Calculated properties

With vdW-DF2, we obtain for HBr adsorbed on bare TiN(111), ending in Ti (coverage 1.08 per nm², intact) (remark: at best metastable, as a reacted form is lower in r2SCAN+rVV10) a length of the shortest adsorbate-to-surface Br-Ti bond of 2.74 angstrom.
Calculations on SiBrI(ads) on the mixed Si–Ti termination of C54-TiSi2(131) (unit cell edges a < b < c) with rev-vdW-DF2 (remark: a bond is so stretched that an adsorbate may be little more than its pieces; some starts fell apart, so it may be short-lived) yield a d(Br_ads–Ti_surf), shortest of 2.79 angstrom, a shortest bond between an Si atom of the adsorbate and an Si atom of the surface of 2.33 angstrom, a d(Si_ads–Ti_surf), shortest of 2.73 angstrom, a d(I_ads–Ti_surf), shortest of 2.68 angstrom and a d_Br–Si of the adsorbed species of 2.36 angstrom.
Calculations on the Si-terminated TiSi(210) slab with SiBr3CH3 adsorbed (bulk axes b < c < a) with rev-vdW-DF2 yield a d(Br_ads–Ti_surf), shortest of 2.92 angstrom, a d_C–H of the adsorbed species of 1.10 angstrom, a d_C–Si of the adsorbed species of 1.85 angstrom and a length of the longest Si-Br bond within the adsorbed species of 2.28 angstrom.
Calculations on TiBr4 adsorbed at the hydroxylated (001) surface of anatase TiO2, with a terminal OH density of 4.7 nm⁻² (molecularly adsorbed at 0.78 per nm²) with r2SCAN+rVV10 (remark: the real surface's reconstruction is left out) yield a length of the shortest adsorbate-to-surface Br-Ti bond of 2.75 angstrom, a length of the shortest adsorbate-to-surface Ti-O bond of 1.83 angstrom, a minimum H-bond length, surface O-H···Br (H···acceptor distance) of 2.49 angstrom and a largest change in d(Br–Ti) from the free to the adsorbed molecule of 0.206 angstrom.